Calculated properties

| Formula | Space group | Case | Theory | Calculated energy gap [eV] |
|---|---|---|---|---|
| InSc₂BN₄ | Cm, #8 | +0.75% biaxial strain in the (010) plane | r²SCANh | 1.8 |